Nb (space group Im-3m), H interstitial at the (112) coherent twin boundary, after sliding sideways from the ideal structure / RPBE on r2SCAN geometries (remark: not checked against measurements; the reference site may not be converged) / segregation energy (on the lowest site in the fault, negative if bound) 0.043 eV / segregation energy (on the lowest site near the fault, negative if bound) 0.026 eV
SiC (space group P63mc), N occupying the C lattice site at a (4,4)-type quadruple Shockley fault lying in the (0001) plane, 4H polytype, Zhdanov numbers counted towards the Si face, charge +1 / HSE06 on r2SCAN geometries (VASP) (remark: not checked against measurements; uncertain by about 0.01 eV from the potential step across the fault) / segregation energy (on the site nearest the fault plane, negative if bound, from the bulk's hexagonal site, from the side of the polar fault on which the guest's energy is lower) 0.125 eV / segregation energy (on the lowest site near the fault, negative if bound, from the bulk's hexagonal site, from the side of the polar fault on which the guest's energy is lower) 0.090 eV
Ge (space group Fd-3m), Ga substituting for Ge at the (111) coherent twin boundary, charge 0, with its carrier, as in a heavily doped crystal / PBEsol on rescaled r2SCAN geometries (VASP) (remark: not checked against measurements) / segregation energy (on the site nearest the fault plane, negative if bound) 0.004 eV / segregation energy (on the lowest site near the fault, negative if bound) -0.003 eV
ZnO (space group P63mc), I substituting for O at the I2 intrinsic stacking fault on (0001), charge +1 / PBEsol on r2SCAN geometries (remark: not checked against measurements) / segregation energy (on the site nearest the fault plane, negative if bound, from the side of the polar fault on which the guest's energy is lower) -0.034 eV
Rh (space group Fm-3m), Zr substituting for Rh at an intrinsic stacking fault (ISF) on (111) / r²SCAN (remark: not checked against measurements) / segregation energy (on the site nearest the fault plane, negative if bound) -0.219 eV
Ru (space group P63/mmc), Cr on Ru's site at the I1 stacking fault on (0001) / PBEsol on r2SCAN geometries (remark: not checked against measurements; this method finds another magnetic state) / segregation energy (on the site nearest the fault plane, negative if bound) 0.087 eV
ScAl3 (space group Pm-3m), Ge substituting for Sc at the (111) antiphase boundary, with a shift of 1/2[1-10] / PBEsol on rescaled r2SCAN geometries (VASP) (remark: not checked against measurements; the reference site may not be converged) / segregation energy (on the site nearest the fault plane, negative if bound) -0.958 eV
Ir (space group Fm-3m), Ru substituting for Ir at the unstable stacking fault for 1/6[11-2] slip on (111) / PBEsol on r2SCAN geometries (remark: not checked against measurements) / segregation energy (on the site nearest the fault plane, negative if bound) 0.060 eV / segregation energy (on the lowest site near the fault, negative if bound) -0.036 eV
Al (space group Fm-3m), P substituting for Al at the unstable stacking fault for 1/6[11-2] slip on (111) / r²SCAN (remark: not checked against measurements) / segregation energy (on the site nearest the fault plane, negative if bound) -0.183 eV / change in the fault energy per 1% of sites (estimated for a dilute random solution) -11.2 mJ/m²
ZnTe (space group F-43m), As substituting for Te at an intrinsic stacking fault (ISF) on (111), charge -1 / PBEsol on r2SCAN geometries (remark: not checked against measurements) / segregation energy (on the site nearest the fault plane, negative if bound, from the side of the polar fault on which the guest's energy is lower) 0.042 eV / segregation energy (on the lowest site near the fault, negative if bound, from the side of the polar fault on which the guest's energy is lower) 0.023 eV
Co/Si-terminated CoSi(100) with one Co atom 0.1 Å below the surface replaced by Ni / BEEF-vdW on rescaled rev-vdW-DF2 geometries (remark: the same calculation in rev-vdW-DF2 missed its lab check on pure metals) / segregation energy (from the like site 4.3 Å deep, negative if this site is favored) -0.39 eV
single C dopant replacing a host atom 2.2 Å under the Ti(0001) surface / r2SCAN+rVV10 on rescaled rev-vdW-DF2 geometries (remark: the same calculation in rev-vdW-DF2 missed its lab check on pure metals; magnetic, but relaxed without spin; a whole plane shifted sideways, so it may depend on the slab's size; metastable, as a structure with a displaced host atom lies over 1 eV lower; reference state: metastable, as a structure with a displaced host atom lies over 1 eV lower) / segregation energy (from the like site 4.5 Å deep, negative if this site is favored) -0.53 eV
GaN (space group P63mc), Mn on Ga's site at the prismatic stacking fault on (11-20), with a shift of 1/2[1-101], charge -1 / r²SCAN (remark: not checked against measurements) / segregation energy (on the site nearest the fault plane, negative if bound) -0.228 eV
C (space group Fd-3m), In on C's site at the coherent twin boundary on (111), charge -1 / PBEsol on r2SCAN geometries (remark: not checked against measurements) / segregation energy (on the site nearest the fault plane, negative if bound) -0.501 eV
AlRu (space group Pm-3m), Ru vacancy at an APB lying on the (112) plane, with a shift of 1/2[11-1], after sliding sideways from the ideal structure / RPBE on r2SCAN geometries (remark: not checked against measurements; may be too low, as whole planes slid) / segregation energy (on the site nearest the fault plane, negative if bound) -0.106 eV
InN (space group P63mc), substitutional Ga on the In site at the (10-10) IDB*, charge 0 / r²SCAN (remark: not checked against measurements) / segregation energy (on the site nearest the fault plane, negative if bound) -0.032 eV / segregation energy (on the lowest site near the fault, negative if bound) -0.078 eV
AlN (space group P63mc), substitutional As solute on the Al site at the (0001) growth fault (I1), charge 0 / r²SCAN (remark: not checked against measurements; a lower structure may be missing) / segregation energy (on the site nearest the fault plane, negative if bound) -0.262 eV / change in the fault energy per 1% of sites (estimated for a dilute random solution) -2.9 mJ/m²
Cu (space group Fm-3m), Re substituting for Cu at the unstable stacking fault for 1/2[1-10] slip on (110) / RPBE on r2SCAN geometries (remark: not checked against measurements) / segregation energy (on the site nearest the fault plane, negative if bound) 0.272 eV / segregation energy (on the lowest site near the fault, negative if bound) 0.004 eV
InP (space group F-43m), interstitial H at the intrinsic stacking fault on (111), charge +1 / r2SCAN (VASP) (remark: not checked against measurements; uncertain by about 0.005 eV from the potential step across the fault) / segregation energy (on the lowest site in the fault, negative if bound, from the side of the polar fault on which the guest's energy is lower) -0.043 eV
Mo (space group Im-3m), Re substituting for Mo at the (112) coherent twin boundary / r²SCAN (remark: not checked against measurements) / segregation energy (on the site nearest the fault plane, negative if bound) -0.136 eV / segregation energy (on the lowest site near the fault, negative if bound) -0.141 eV
AlNi (space group Pm-3m), Fe substituting for Al at the (110) antiphase boundary, with a shift of 1/2[1-11], after sliding sideways from the ideal structure / RPBE on r2SCAN geometries (remark: not checked against measurements) / segregation energy (on the site nearest the fault plane, negative if bound) -0.101 eV
substitutional Si on the Ni site 0.7 Å below the Ni-terminated δ-Ni2Si(100) surface, axes b < a < c / r2SCAN+rVV10 on rescaled rev-vdW-DF2 geometries (remark: the same calculation in rev-vdW-DF2 missed its lab check on pure metals; reference state: run without spin, though it may be magnetic; reference state: a host atom moved far off its site) / segregation energy (from the like site 3.8 Å deep, negative if this site is favored) -0.37 eV
TaSi2 (space group P6222), vacant tantalum site at a stacking fault lying in the (0001) plane, with a shift of 1/6[2-1-10] / RPBE on r2SCAN geometries (remark: not checked against measurements) / segregation energy (on the site nearest the fault plane, negative if bound) 0.639 eV / segregation energy (on the lowest site near the fault, negative if bound) 0.267 eV
AlP (space group F-43m), Cd substituting for Al at an intrinsic stacking fault (ISF) on (111), charge -1 / r2SCAN (VASP) (remark: not checked against measurements; uncertain by about 0.005 eV from the potential step across the fault) / segregation energy (on the site nearest the fault plane, negative if bound, from the side of the polar fault on which the guest's energy is lower) -0.001 eV / segregation energy (on the lowest site near the fault, negative if bound, from the side of the polar fault on which the guest's energy is lower) -0.020 eV